Computed values

compound; symmetry; system; functional; remark; result
ScGeF7; P21/m; electrons; HSE06 + SOC; -; "Seebeck coefficient S at T = 300 K and doping concentration 1e+18 cm⁻³ -627 μV K⁻¹; Seebeck coefficient S at T = 300 K and doping concentration 1e+19 cm⁻³ -429 μV K⁻¹; Seebeck coefficient S at T = 300 K and doping concentration 1e+20 cm⁻³ -233 μV K⁻¹; Seebeck coefficient S at T = 300 K and doping concentration 1e+21 cm⁻³ -58 μV K⁻¹"
Ga2Se5; I4/m; electrons; r2SCAN + SOC; -; "Seebeck coefficient S at T = 300 K and doping concentration 1e+18 cm⁻³ -533 μV K⁻¹; Seebeck coefficient S at T = 300 K and doping concentration 1e+19 cm⁻³ -340 μV K⁻¹; Seebeck coefficient S at T = 300 K and doping concentration 1e+20 cm⁻³ -177 μV K⁻¹; Seebeck coefficient S at T = 300 K and doping concentration 1e+21 cm⁻³ -58 μV K⁻¹"
SnGe₂F₆; C2/c; free holes; r2SCAN + SOC; -; "Seebeck coefficient S at T = 300 K and doping concentration 1e+18 cm⁻³ 664 μV K⁻¹; Seebeck coefficient S at T = 300 K and doping concentration 1e+19 cm⁻³ 466 μV K⁻¹; Seebeck coefficient S at T = 300 K and doping concentration 1e+20 cm⁻³ 270 μV K⁻¹; Seebeck coefficient S at T = 300 K and doping concentration 1e+21 cm⁻³ 93 μV K⁻¹"
Ca₂Nb₂O₇; P2₁; free holes; r2SCAN + SOC; The holes are so heavy that they may hop rather than move in bands, which the calculation assumes; "Seebeck coefficient S at T = 300 K and doping concentration 1e+18 cm⁻³ 720 μV K⁻¹; Seebeck coefficient S at T = 300 K and doping concentration 1e+19 cm⁻³ 521 μV K⁻¹; Seebeck coefficient S at T = 300 K and doping concentration 1e+20 cm⁻³ 324 μV K⁻¹; Seebeck coefficient S at T = 300 K and doping concentration 1e+21 cm⁻³ 133 μV K⁻¹"
K₂Au₂P₂Se₆; C2/m; conduction electrons; r2SCAN + SOC; -; "Seebeck coefficient S at T = 300 K and doping concentration 1e+18 cm⁻³ -434 μV K⁻¹; Seebeck coefficient S at T = 300 K and doping concentration 1e+19 cm⁻³ -242 μV K⁻¹; Seebeck coefficient S at T = 300 K and doping concentration 1e+20 cm⁻³ -92 μV K⁻¹; Seebeck coefficient S at T = 300 K and doping concentration 1e+21 cm⁻³ -28 μV K⁻¹"
SnP₂S₆; R3; conduction electrons; r2SCAN + SOC; -; "Seebeck coefficient S at T = 300 K and doping concentration 1e+18 cm⁻³ -423 μV K⁻¹; Seebeck coefficient S at T = 300 K and doping concentration 1e+19 cm⁻³ -238 μV K⁻¹; Seebeck coefficient S at T = 300 K and doping concentration 1e+20 cm⁻³ -136 μV K⁻¹; Seebeck coefficient S at T = 300 K and doping concentration 1e+21 cm⁻³ -76 μV K⁻¹"
CsBO2; R-3c; holes; HSE06 + SOC; The holes are so heavy that they may hop rather than move in bands, which the calculation assumes; "Seebeck coefficient S at T = 300 K and doping concentration 1e+18 cm⁻³ 760 μV K⁻¹; Seebeck coefficient S at T = 300 K and doping concentration 1e+19 cm⁻³ 562 μV K⁻¹; Seebeck coefficient S at T = 300 K and doping concentration 1e+20 cm⁻³ 363 μV K⁻¹; Seebeck coefficient S at T = 300 K and doping concentration 1e+21 cm⁻³ 164 μV K⁻¹"
BaIn₂O₄; P2₁/c; conduction electrons; HSE06; -; "Seebeck coefficient S at T = 300 K and doping concentration 1e+18 cm⁻³ -333 μV K⁻¹; Seebeck coefficient S at T = 300 K and doping concentration 1e+19 cm⁻³ -152 μV K⁻¹; Seebeck coefficient S at T = 300 K and doping concentration 1e+20 cm⁻³ -42 μV K⁻¹"
SrCaZnAs₂; Cmc2₁; conduction electrons; r2SCAN + SOC; The undoped crystal's own electrons and holes change the coefficient by 10 μV/K or more up to 10¹⁸ per cm³ at 900 K, and the second set's often at heavier doping and lower temperature too. Those values hang on the gap, and on giving electrons and holes the same relaxation time. r2SCAN usually makes a gap too narrow. HSE06 gives these bands a gap of 1.24 eV; "Seebeck coefficient S at T = 300 K and doping concentration 1e+18 cm⁻³ -397 μV K⁻¹; Seebeck coefficient S at T = 300 K and doping concentration 1e+19 cm⁻³ -208 μV K⁻¹; Seebeck coefficient S at T = 300 K and doping concentration 1e+20 cm⁻³ -74 μV K⁻¹"
Ba2InAlO5; P63/mmc; holes; r2SCAN + SOC; -; "Seebeck coefficient S at T = 300 K and doping concentration 1e+18 cm⁻³ 718 μV K⁻¹; Seebeck coefficient S at T = 300 K and doping concentration 1e+19 cm⁻³ 521 μV K⁻¹; Seebeck coefficient S at T = 300 K and doping concentration 1e+20 cm⁻³ 330 μV K⁻¹; Seebeck coefficient S at T = 300 K and doping concentration 1e+21 cm⁻³ 156 μV K⁻¹"
Ca2(CN2)F2; P-3m1; electrons; r2SCAN + SOC; -; "Seebeck coefficient S at T = 300 K and doping concentration 1e+18 cm⁻³ -449 μV K⁻¹; Seebeck coefficient S at T = 300 K and doping concentration 1e+19 cm⁻³ -255 μV K⁻¹; Seebeck coefficient S at T = 300 K and doping concentration 1e+20 cm⁻³ -96 μV K⁻¹; Seebeck coefficient S at T = 300 K and doping concentration 1e+21 cm⁻³ -20 μV K⁻¹"
Ag5PTe2S4; Amm2; electrons; HSE06 + SOC; -; "Seebeck coefficient S at T = 300 K and doping concentration 1e+18 cm⁻³ -133 μV K⁻¹; Seebeck coefficient S at T = 300 K and doping concentration 1e+19 cm⁻³ -258 μV K⁻¹; Seebeck coefficient S at T = 300 K and doping concentration 1e+20 cm⁻³ -110 μV K⁻¹; Seebeck coefficient S at T = 300 K and doping concentration 1e+21 cm⁻³ 1 μV K⁻¹"
rhombohedral CsGeBr3; R3m; electrons; HSE06 + SOC; -; "Seebeck coefficient S at T = 300 K and doping concentration 1e+18 cm⁻³ -331 μV K⁻¹; Seebeck coefficient S at T = 300 K and doping concentration 1e+19 cm⁻³ -166 μV K⁻¹; Seebeck coefficient S at T = 300 K and doping concentration 1e+20 cm⁻³ -88 μV K⁻¹; Seebeck coefficient S at T = 300 K and doping concentration 1e+21 cm⁻³ -38 μV K⁻¹"
Sn₃As₂S₆; P3̄; free holes; HSE06 + SOC; -; "Seebeck coefficient S at T = 300 K and doping concentration 1e+18 cm⁻³ 314 μV K⁻¹; Seebeck coefficient S at T = 300 K and doping concentration 1e+19 cm⁻³ 136 μV K⁻¹; Seebeck coefficient S at T = 300 K and doping concentration 1e+20 cm⁻³ 38 μV K⁻¹"
CuMg₁₄AlO₁₆; P4/mmm; free holes; r2SCAN + SOC; The undoped crystal's own electrons and holes change the coefficient by 10 μV/K or more up to 10¹⁹ per cm³ at 900 K, and the second set's often at heavier doping and lower temperature too. Those values, of which some even have their sign reversed, hang on the gap, and on giving electrons and holes the same relaxation time. r2SCAN usually makes a gap too narrow. HSE06 gives these bands a gap of 2.36 eV; "Seebeck coefficient S at T = 300 K and doping concentration 1e+18 cm⁻³ 699 μV K⁻¹; Seebeck coefficient S at T = 300 K and doping concentration 1e+19 cm⁻³ 500 μV K⁻¹; Seebeck coefficient S at T = 300 K and doping concentration 1e+20 cm⁻³ 300 μV K⁻¹; Seebeck coefficient S at T = 300 K and doping concentration 1e+21 cm⁻³ 86 μV K⁻¹"
B1 KCl; -; conduction electrons; r2SCAN + SOC; -; "Seebeck coefficient S at T = 300 K and doping concentration 1e+18 cm⁻³ -390 μV K⁻¹; Seebeck coefficient S at T = 300 K and doping concentration 1e+19 cm⁻³ -201 μV K⁻¹; Seebeck coefficient S at T = 300 K and doping concentration 1e+20 cm⁻³ -62 μV K⁻¹"